Simulation summary

[MACE-MPA-0 (machine-learned potential)] trigonal Hf₃Mo₃CN₅ (#156) (remark: without LO-TO splitting): maximum zone-center phonon frequency (no LO-TO splitting) = 529 1/cm
[GGA-PBE] CoBi₂Te₄, nanosheet: vacuum work function = 4.11 eV